Simulation summary

Q: What does DFT (LDA) give for perovskite SrTiO3:Ba (1 Ba_Sr per 4 f.u.) ((001) film clamped to the lattice of LaNiO3, space group Cmm2, pseudocubic axes a ≤ b) (remark: the same calculation in r2SCAN+rVV10 missed its lab check; for one orientation of the dopants; the cell is polar, so this may be a frozen ferroelectric's response; r2SCAN+rVV10 missed a lab check of how strain shifts anatase's soft mode; omits the quantum motion that keeps real SrTiO3 non-polar)?
A: The wavenumber of the soft transverse optical phonon polarised along a is 186 cm^-1, the polar soft-mode frequency ω_SM along b is 99 cm^-1, the soft TO mode frequency for E ∥ c is 114 cm^-1, the relative weight of the soft mode in the phonon part of the permittivity (E ∥ a) is 0.12, the fraction of the b-axis ionic permittivity due to the soft mode is 0.20 and the soft-mode share of the c-axis lattice permittivity is 0.15.

Q: What does DFT-PBEsol give for GdScO3 perovskite ((001) epitaxial film at a biaxial misfit strain of -1%, P21/m phase, pseudocubic axes chosen so that a ≤ b) (remark: the same calculation in r2SCAN+rVV10 missed its lab check; r2SCAN+rVV10 missed a lab check of how strain shifts anatase's soft mode)?
A: The wavenumber of the soft transverse optical phonon polarised along a is 169 cm^-1, the polar soft-mode frequency ω_SM along b is 126 cm^-1, the soft TO mode frequency for E ∥ c is 169 cm^-1, the relative weight of the soft mode in the phonon part of the permittivity (E ∥ a) is 0.25, the fraction of the b-axis ionic permittivity due to the soft mode is 0.58 and the soft-mode share of the c-axis lattice permittivity is 0.30.

Q: What does DFT-PBEsol give for TiO2 in the anatase structure with O-site substitution of 1 S per 8 f.u. (stress-free, space group P1, the ideal anatase cell's axes a ≤ b) (remark: the same calculation in r2SCAN+rVV10 missed its lab check; functionals give different space groups; the cell is polar, so this may be a frozen ferroelectric's response)?
A: The wavenumber of the soft transverse optical phonon polarised along a is 147 cm^-1, the polar soft-mode frequency ω_SM along b is 58 cm^-1, the soft TO mode frequency for E ∥ c is 313 cm^-1, the relative weight of the soft mode in the phonon part of the permittivity (E ∥ a) is 0.14, the fraction of the b-axis ionic permittivity due to the soft mode is 0.21 and the soft-mode share of the c-axis lattice permittivity is 0.21.

Q: What does r2SCAN+rVV10 give for SrHfO3 perovskite ((001) epitaxial film at a biaxial misfit strain of -3%, I4/mcm phase, pseudocubic axes chosen so that a ≤ b) (remark: this method missed its lab check; r2SCAN+rVV10 missed a lab check of how strain shifts anatase's soft mode)?
A: The wavenumber of the soft transverse optical phonon polarised along a is 135 cm^-1, the polar soft-mode frequency ω_SM along b is 135 cm^-1, the soft TO mode frequency for E ∥ c is 214 cm^-1, the relative weight of the soft mode in the phonon part of the permittivity (E ∥ a) is 0.28, the fraction of the b-axis ionic permittivity due to the soft mode is 0.28 and the soft-mode share of the c-axis lattice permittivity is 0.93.

Task: estimate the DFT-PBEsol result for anatase TiO2 with 2 La for Ti and 1 Mo for Ti in 8 formula units (lowest arrangement found, stress-free, space group P1, the ideal anatase cell's axes a ≤ b) (remark: the same calculation in r2SCAN+rVV10 missed its lab check; the anatase cell is probably only metastable; the anatase cell is partly reconstructed; the cell is polar, so this may be a frozen ferroelectric's response).
Answer: wavenumber of the soft transverse optical phonon polarised along a 45 cm^-1, polar soft-mode frequency ω_SM along b 483 cm^-1, soft TO mode frequency for E ∥ c 126 cm^-1, relative weight of the soft mode in the phonon part of the permittivity (E ∥ a) 0.12, fraction of the b-axis ionic permittivity due to the soft mode 0.11 and soft-mode share of the c-axis lattice permittivity 0.16

Q: What does DFT (LDA) give for a rutile TiO2 supercell (12 formula units) containing 1 oxygen vacancy and 2 Er substituting for Ti (stress-free P1 cell, most stable atomic arrangement found, axes from the ideal rutile unit cell (a ≤ b)) (remark: the same calculation in r2SCAN+rVV10 missed its lab check; the rutile cell can't hold a distortion that may lower it; functionals disagree on whether it's polar; the cell is polar, so this may be a frozen ferroelectric's response; undoped rutile TiO2 comes out much too soft)?
A: The wavenumber of the soft transverse optical phonon polarised along a is 270 cm^-1, the polar soft-mode frequency ω_SM along b is 38 cm^-1, the soft TO mode frequency for E ∥ c is 53 cm^-1, the relative weight of the soft mode in the phonon part of the permittivity (E ∥ a) is 0.12, the fraction of the b-axis ionic permittivity due to the soft mode is 0.16 and the soft-mode share of the c-axis lattice permittivity is 0.17.

Q: What does r2SCAN+rVV10 give for perovskite-phase SrTiO3 with 2 interstitial hydrogen and 1 strontium vacancy for every 4 formula units (most favorable arrangement found, cell and ions relaxed, space group Cm (No. 8), referred to pseudo-cubic axes a ≤ b ≤ c) (remark: this method missed its lab check; the cell is polar, so this may be a frozen ferroelectric's response; omits the quantum motion that keeps real SrTiO3 non-polar)?
A: The wavenumber of the soft transverse optical phonon polarised along a is 98 cm^-1, the polar soft-mode frequency ω_SM along b is 119 cm^-1, the soft TO mode frequency for E ∥ c is 77 cm^-1, the relative weight of the soft mode in the phonon part of the permittivity (E ∥ a) is 0.19, the fraction of the b-axis ionic permittivity due to the soft mode is 0.15 and the soft-mode share of the c-axis lattice permittivity is 0.12.

Task: estimate the DFT (LDA) result for a rutile-based superlattice of TiO2 and GeO2 layered parallel to the (100) plane (stacking: 3/3 cation planes, applied stress: none, space group: P2/m, reference axes: ideal rutile cell) (remark: the same calculation in r2SCAN+rVV10 missed its lab check; undoped rutile TiO2 comes out much too soft).
Answer: wavenumber of the soft transverse optical phonon polarised along a 269 cm^-1, polar soft-mode frequency ω_SM along b 222 cm^-1, soft TO mode frequency for E ∥ c 92 cm^-1, relative weight of the soft mode in the phonon part of the permittivity (E ∥ a) 0.80, fraction of the b-axis ionic permittivity due to the soft mode 0.74 and soft-mode share of the c-axis lattice permittivity 0.38

Task: estimate the DFT (LDA) result for SrTiO3 perovskite (1 Y replacing Ti, 1 H interstitial, 8-f.u. cell) (lowest-energy configuration found, zero stress, space group P1, pseudocubic axes with a ≤ b ≤ c) (remark: the same calculation in r2SCAN+rVV10 missed its lab check; the cell is polar, so this may be a frozen ferroelectric's response; omits the quantum motion that keeps real SrTiO3 non-polar).
Answer: wavenumber of the soft transverse optical phonon polarised along a 199 cm^-1, polar soft-mode frequency ω_SM along b 133 cm^-1, soft TO mode frequency for E ∥ c 52 cm^-1, relative weight of the soft mode in the phonon part of the permittivity (E ∥ a) 0.12, fraction of the b-axis ionic permittivity due to the soft mode 0.13 and soft-mode share of the c-axis lattice permittivity 0.17

Task: estimate the DFT-PBEsol result for a rutile TiO2 supercell (8 formula units) containing 1 oxygen vacancy and 2 Al substituting for Ti (lowest-energy arrangement considered, -2% biaxial epitaxial strain, (001) film, space group Cm, No. 8, ideal rutile axes ordered a ≤ b) (remark: the same calculation in r2SCAN+rVV10 missed its lab check; r2SCAN+rVV10 missed a lab check of how strain shifts anatase's soft mode; undoped rutile TiO2 comes out much too soft).
Answer: wavenumber of the soft transverse optical phonon polarised along a 263 cm^-1, polar soft-mode frequency ω_SM along b 263 cm^-1, soft TO mode frequency for E ∥ c 122 cm^-1, relative weight of the soft mode in the phonon part of the permittivity (E ∥ a) 0.12, fraction of the b-axis ionic permittivity due to the soft mode 0.12 and soft-mode share of the c-axis lattice permittivity 0.18

Task: estimate the DFT (LDA) result for the Ruddlesden-Popper form of Ca3Ti2O7 (fully relaxed, space group Cmc2_1, axes of the ideal Ruddlesden-Popper cell with a ≤ b) (remark: the same calculation in r2SCAN+rVV10 missed its lab check; the cell is polar, so this may be a frozen ferroelectric's response).
Answer: wavenumber of the soft transverse optical phonon polarised along a 136 cm^-1, polar soft-mode frequency ω_SM along b 136 cm^-1, soft TO mode frequency for E ∥ c 223 cm^-1, relative weight of the soft mode in the phonon part of the permittivity (E ∥ a) 0.16, fraction of the b-axis ionic permittivity due to the soft mode 0.16 and soft-mode share of the c-axis lattice permittivity 0.26

Task: estimate the DFT (LDA) result for an anatase TiO2 supercell of 16 formula units with 2 Ti replaced by B and 1 O vacancy (most stable ordering identified (P-1), optimized at zero stress, undistorted anatase axes labeled so that a ≤ b) (remark: the same calculation in r2SCAN+rVV10 missed its lab check).
Answer: wavenumber of the soft transverse optical phonon polarised along a 287 cm^-1, polar soft-mode frequency ω_SM along b 213 cm^-1, soft TO mode frequency for E ∥ c 318 cm^-1, relative weight of the soft mode in the phonon part of the permittivity (E ∥ a) 0.18, fraction of the b-axis ionic permittivity due to the soft mode 0.23 and soft-mode share of the c-axis lattice permittivity 0.13

Q: What does DFT (LDA) give for anatase-phase TiO2 in which 1 Ba and 2 Ta replace Ti atoms in a cell of 16 formula units (most stable arrangement identified, P1 cell fully relaxed at 0 GPa, ideal anatase axis convention with a ≤ b) (remark: the same calculation in r2SCAN+rVV10 missed its lab check; the cell is polar, so this may be a frozen ferroelectric's response)?
A: The wavenumber of the soft transverse optical phonon polarised along a is 243 cm^-1, the polar soft-mode frequency ω_SM along b is 248 cm^-1, the soft TO mode frequency for E ∥ c is 320 cm^-1, the relative weight of the soft mode in the phonon part of the permittivity (E ∥ a) is 0.11, the fraction of the b-axis ionic permittivity due to the soft mode is 0.15 and the soft-mode share of the c-axis lattice permittivity is 0.27.

Task: estimate the DFT (LDA) result for CaTiO3 in the perovskite structure with 3 La and 3 Al substituting for Ca and Ti, respectively, per 8 f.u. (stress-free P1 structure, one SQS configuration, axes of the pseudocubic cell with a ≤ b ≤ c) (remark: the same calculation in r2SCAN+rVV10 missed its lab check; the perovskite cell's tilts and polarity may come from its cation order; the cell is polar, so this may be a frozen ferroelectric's response).
Answer: wavenumber of the soft transverse optical phonon polarised along a 127 cm^-1, polar soft-mode frequency ω_SM along b 165 cm^-1, soft TO mode frequency for E ∥ c 149 cm^-1, relative weight of the soft mode in the phonon part of the permittivity (E ∥ a) 0.16, fraction of the b-axis ionic permittivity due to the soft mode 0.19 and soft-mode share of the c-axis lattice permittivity 0.10

Task: estimate the r2SCAN+rVV10 result for an anatase TiO2 supercell of 8 formula units with 2 Ti replaced by Lu and 1 O vacancy (most stable arrangement identified, P1 cell fully relaxed at 0 GPa, ideal anatase axis convention with a ≤ b) (remark: this method missed its lab check; the anatase cell is probably only metastable; the anatase cell is partly reconstructed).
Answer: wavenumber of the soft transverse optical phonon polarised along a 525 cm^-1, polar soft-mode frequency ω_SM along b 126 cm^-1, soft TO mode frequency for E ∥ c 78 cm^-1, relative weight of the soft mode in the phonon part of the permittivity (E ∥ a) 0.12, fraction of the b-axis ionic permittivity due to the soft mode 0.10 and soft-mode share of the c-axis lattice permittivity 0.16

Q: What does DFT (LDA) give for anatase TiO2 with 1 Bi for Ti and 1 F for O in 8 formula units (lowest arrangement found, stress-free, space group Cm, the ideal anatase cell's axes a ≤ b) (remark: the same calculation in r2SCAN+rVV10 missed its lab check; functionals give different space groups; the cell is polar, so this may be a frozen ferroelectric's response)?
A: The wavenumber of the soft transverse optical phonon polarised along a is 257 cm^-1, the polar soft-mode frequency ω_SM along b is 84 cm^-1, the soft TO mode frequency for E ∥ c is 325 cm^-1, the relative weight of the soft mode in the phonon part of the permittivity (E ∥ a) is 0.17, the fraction of the b-axis ionic permittivity due to the soft mode is 0.32 and the soft-mode share of the c-axis lattice permittivity is 0.18.

Q: What does DFT-PBEsol give for perovskite AgNbO3 (stress-free, space group P21/c, pseudocubic axes a ≤ b ≤ c) (remark: the same calculation in r2SCAN+rVV10 missed its lab check)?
A: The wavenumber of the soft transverse optical phonon polarised along a is 163 cm^-1, the polar soft-mode frequency ω_SM along b is 163 cm^-1, the soft TO mode frequency for E ∥ c is 194 cm^-1, the relative weight of the soft mode in the phonon part of the permittivity (E ∥ a) is 0.45, the fraction of the b-axis ionic permittivity due to the soft mode is 0.45 and the soft-mode share of the c-axis lattice permittivity is 0.14.

Q: What does r2SCAN+rVV10 give for a (110) superlattice of perovskite SrTiO3 and CaZrO3 (1 and 1 cation planes in turn, stress-free, space group Ccc2, pseudocubic axes a ≤ b) (remark: this method missed its lab check; the cell is polar, so this may be a frozen ferroelectric's response; omits the quantum motion that keeps real SrTiO3 non-polar)?
A: The wavenumber of the soft transverse optical phonon polarised along a is 86 cm^-1, the polar soft-mode frequency ω_SM along b is 86 cm^-1, the soft TO mode frequency for E ∥ c is 121 cm^-1, the relative weight of the soft mode in the phonon part of the permittivity (E ∥ a) is 0.13, the fraction of the b-axis ionic permittivity due to the soft mode is 0.13 and the soft-mode share of the c-axis lattice permittivity is 0.19.

Task: estimate the DFT-PBEsol result for a rutile TiO2 supercell (8 formula units) containing 1 oxygen vacancy and 2 Sc substituting for Ti (Imm2 configuration, lowest in energy of those found, (001) film with biaxial strain η = +2%, axes in the ideal rutile setting, b ≥ a) (remark: the same calculation in r2SCAN+rVV10 missed its lab check; r2SCAN+rVV10 missed a lab check of how strain shifts anatase's soft mode; undoped rutile TiO2 comes out much too soft).
Answer: wavenumber of the soft transverse optical phonon polarised along a 84 cm^-1, polar soft-mode frequency ω_SM along b 84 cm^-1, soft TO mode frequency for E ∥ c 262 cm^-1, relative weight of the soft mode in the phonon part of the permittivity (E ∥ a) 0.17, fraction of the b-axis ionic permittivity due to the soft mode 0.17 and soft-mode share of the c-axis lattice permittivity 0.60

Task: estimate the DFT-PBEsol result for anatase-phase TiO2 in which 1 Al and 1 P replace Ti atoms in a cell of 16 formula units (most stable arrangement identified, P1 cell fully relaxed at 0 GPa, ideal anatase axis convention with a ≤ b) (remark: the same calculation in r2SCAN+rVV10 missed its lab check; the cell is polar, so this may be a frozen ferroelectric's response).
Answer: wavenumber of the soft transverse optical phonon polarised along a 267 cm^-1, polar soft-mode frequency ω_SM along b 199 cm^-1, soft TO mode frequency for E ∥ c 317 cm^-1, relative weight of the soft mode in the phonon part of the permittivity (E ∥ a) 0.19, fraction of the b-axis ionic permittivity due to the soft mode 0.12 and soft-mode share of the c-axis lattice permittivity 0.13

Task: estimate the DFT-PBEsol result for rutile TiO2 with 1 Sc for Ti and 1 F for O in 16 formula units (lowest arrangement found, stress-free, space group Cm, the ideal rutile cell's axes a ≤ b) (remark: the same calculation in r2SCAN+rVV10 missed its lab check; functionals disagree on how polar it is; the cell is polar, so this may be a frozen ferroelectric's response; undoped rutile TiO2 comes out much too soft).
Answer: wavenumber of the soft transverse optical phonon polarised along a 31 cm^-1, polar soft-mode frequency ω_SM along b 31 cm^-1, soft TO mode frequency for E ∥ c 51 cm^-1, relative weight of the soft mode in the phonon part of the permittivity (E ∥ a) 0.65, fraction of the b-axis ionic permittivity due to the soft mode 0.65 and soft-mode share of the c-axis lattice permittivity 0.47

Q: What does r2SCAN+rVV10 give for the anatase polymorph of TiO2 with substitution of 1 Ti by Gd and 1 O by F in every 8 formula units (most stable of the configurations considered, cell and ions relaxed without stress, Cm (No. 8), a ≤ b along the ideal anatase axes) (remark: this method missed its lab check; the cell is polar, so this may be a frozen ferroelectric's response)?
A: The wavenumber of the soft transverse optical phonon polarised along a is 136 cm^-1, the polar soft-mode frequency ω_SM along b is 35 cm^-1, the soft TO mode frequency for E ∥ c is 344 cm^-1, the relative weight of the soft mode in the phonon part of the permittivity (E ∥ a) is 0.11, the fraction of the b-axis ionic permittivity due to the soft mode is 0.29 and the soft-mode share of the c-axis lattice permittivity is 0.13.

Q: What does DFT-PBEsol give for Hf-doped rutile TiO2 (1 Hf replacing Ti in 8 formula units) ((101) epi layer, fully strained to SnO2, sp. gr. P1, a, b, c directions of the ideal rutile cell) (remark: the same calculation in r2SCAN+rVV10 missed its lab check; for one orientation of the dopants; the cell is polar, so this may be a frozen ferroelectric's response; r2SCAN+rVV10 missed a lab check of how strain shifts anatase's soft mode; undoped rutile TiO2 comes out much too soft)?
A: The wavenumber of the soft transverse optical phonon polarised along a is 69 cm^-1, the polar soft-mode frequency ω_SM along b is 107 cm^-1, the soft TO mode frequency for E ∥ c is 91 cm^-1, the relative weight of the soft mode in the phonon part of the permittivity (E ∥ a) is 0.13, the fraction of the b-axis ionic permittivity due to the soft mode is 0.29 and the soft-mode share of the c-axis lattice permittivity is 0.25.

Q: What does DFT-PBEsol give for SrTiO3 in the perovskite structure with 1 La and 1 Sc substituting for Sr and Ti, respectively, per 8 f.u. (one quasi-random cell, stress-free, space group R3, pseudocubic axes a ≤ b ≤ c) (remark: the same calculation in r2SCAN+rVV10 missed its lab check; the cell is polar, so this may be a frozen ferroelectric's response; omits the quantum motion that keeps real SrTiO3 non-polar)?
A: The wavenumber of the soft transverse optical phonon polarised along a is 138 cm^-1, the polar soft-mode frequency ω_SM along b is 138 cm^-1, the soft TO mode frequency for E ∥ c is 138 cm^-1, the relative weight of the soft mode in the phonon part of the permittivity (E ∥ a) is 0.31, the fraction of the b-axis ionic permittivity due to the soft mode is 0.31 and the soft-mode share of the c-axis lattice permittivity is 0.31.

Q: What does r2SCAN+rVV10 give for perovskite BaTiO3:Ca (7 Ca_Ba per 8 f.u.) (stress-free crystal modeled by one SQS with Pm symmetry, pseudocubic lattice constants a ≤ b ≤ c) (remark: this method missed its lab check; the cell is polar, so this may be a frozen ferroelectric's response)?
A: The wavenumber of the soft transverse optical phonon polarised along a is 56 cm^-1, the polar soft-mode frequency ω_SM along b is 56 cm^-1, the soft TO mode frequency for E ∥ c is 56 cm^-1, the relative weight of the soft mode in the phonon part of the permittivity (E ∥ a) is 0.71, the fraction of the b-axis ionic permittivity due to the soft mode is 0.35 and the soft-mode share of the c-axis lattice permittivity is 0.17.

Task: estimate the DFT (LDA) result for SrTiO3 in the perovskite structure with 4 La and 4 Ga substituting for Sr and Ti, respectively, per 8 f.u. (stress-free P1 structure, one SQS configuration, axes of the pseudocubic cell with a ≤ b ≤ c) (remark: the same calculation in r2SCAN+rVV10 missed its lab check; the cell is polar, so this may be a frozen ferroelectric's response; omits the quantum motion that keeps real SrTiO3 non-polar).
Answer: wavenumber of the soft transverse optical phonon polarised along a 136 cm^-1, polar soft-mode frequency ω_SM along b 229 cm^-1, soft TO mode frequency for E ∥ c 136 cm^-1, relative weight of the soft mode in the phonon part of the permittivity (E ∥ a) 0.11, fraction of the b-axis ionic permittivity due to the soft mode 0.15 and soft-mode share of the c-axis lattice permittivity 0.24

Q: What does r2SCAN+rVV10 give for anatase TiO2 with 1 In for Ti and 1 Sb for Ti in 8 formula units (lowest arrangement found, stress-free, space group P1, the ideal anatase cell's axes a ≤ b) (remark: this method missed its lab check; the cell is polar, so this may be a frozen ferroelectric's response)?
A: The wavenumber of the soft transverse optical phonon polarised along a is 61 cm^-1, the polar soft-mode frequency ω_SM along b is 51 cm^-1, the soft TO mode frequency for E ∥ c is 346 cm^-1, the relative weight of the soft mode in the phonon part of the permittivity (E ∥ a) is 0.12, the fraction of the b-axis ionic permittivity due to the soft mode is 0.28 and the soft-mode share of the c-axis lattice permittivity is 0.18.

Task: estimate the DFT-PBEsol result for perovskite CaTiO3:Ge (1 Ge_Ti per 8 f.u.) (space group P-1, zero stress, pseudocubic axes with a ≤ b ≤ c) (remark: the same calculation in r2SCAN+rVV10 missed its lab check).
Answer: wavenumber of the soft transverse optical phonon polarised along a 70 cm^-1, polar soft-mode frequency ω_SM along b 63 cm^-1, soft TO mode frequency for E ∥ c 63 cm^-1, relative weight of the soft mode in the phonon part of the permittivity (E ∥ a) 0.23, fraction of the b-axis ionic permittivity due to the soft mode 0.18 and soft-mode share of the c-axis lattice permittivity 0.71

Q: What does DFT (LDA) give for BaZrO3 perovskite (coherently strained (111) film, biaxial ε_∥ = 0%, C2/c symmetry, referred to pseudocubic axes with c ≥ b ≥ a) (remark: the same calculation in r2SCAN+rVV10 missed its lab check; its symmetry isn't settled; r2SCAN+rVV10 missed a lab check of how strain shifts anatase's soft mode)?
A: The wavenumber of the soft transverse optical phonon polarised along a is 111 cm^-1, the polar soft-mode frequency ω_SM along b is 111 cm^-1, the soft TO mode frequency for E ∥ c is 123 cm^-1, the relative weight of the soft mode in the phonon part of the permittivity (E ∥ a) is 0.50, the fraction of the b-axis ionic permittivity due to the soft mode is 0.50 and the soft-mode share of the c-axis lattice permittivity is 0.44.

Q: What does r2SCAN+rVV10 give for TiO2:B,F (rutile, 1 B_Ti + 1 F_O in 8 f.u.) (stress-free P1 cell, most stable atomic arrangement found, axes from the ideal rutile unit cell (a ≤ b)) (remark: this method missed its lab check; the cell is polar, so this may be a frozen ferroelectric's response; undoped rutile TiO2 comes out much too soft)?
A: The wavenumber of the soft transverse optical phonon polarised along a is 84 cm^-1, the polar soft-mode frequency ω_SM along b is 134 cm^-1, the soft TO mode frequency for E ∥ c is 148 cm^-1, the relative weight of the soft mode in the phonon part of the permittivity (E ∥ a) is 0.16, the fraction of the b-axis ionic permittivity due to the soft mode is 0.26 and the soft-mode share of the c-axis lattice permittivity is 0.27.

Task: estimate the DFT (LDA) result for a rutile TiO2 supercell (16 formula units) containing 1 oxygen vacancy and 2 Y substituting for Ti (stress-free P1 cell, most stable atomic arrangement found, axes from the ideal rutile unit cell (a ≤ b)) (remark: the same calculation in r2SCAN+rVV10 missed its lab check; the rutile cell is partly reconstructed; the rutile cell can't hold a distortion that may lower it; the cell is polar, so this may be a frozen ferroelectric's response; undoped rutile TiO2 comes out much too soft).
Answer: wavenumber of the soft transverse optical phonon polarised along a 57 cm^-1, polar soft-mode frequency ω_SM along b 53 cm^-1, soft TO mode frequency for E ∥ c 53 cm^-1, relative weight of the soft mode in the phonon part of the permittivity (E ∥ a) 0.16, fraction of the b-axis ionic permittivity due to the soft mode 0.12 and soft-mode share of the c-axis lattice permittivity 0.38

Task: estimate the DFT (LDA) result for TiO2:Al,F (rutile, 1 Al_Ti + 1 F_O in 8 f.u.) (lowest-energy arrangement considered, (101) film with in-plane lattice parameters fixed to those of SnO2, SG P1, axes as in ideal rutile) (remark: the same calculation in r2SCAN+rVV10 missed its lab check; for one orientation of the dopants; the cell is polar, so this may be a frozen ferroelectric's response; r2SCAN+rVV10 missed a lab check of how strain shifts anatase's soft mode; undoped rutile TiO2 comes out much too soft).
Answer: wavenumber of the soft transverse optical phonon polarised along a 177 cm^-1, polar soft-mode frequency ω_SM along b 161 cm^-1, soft TO mode frequency for E ∥ c 89 cm^-1, relative weight of the soft mode in the phonon part of the permittivity (E ∥ a) 0.31, fraction of the b-axis ionic permittivity due to the soft mode 0.17 and soft-mode share of the c-axis lattice permittivity 0.29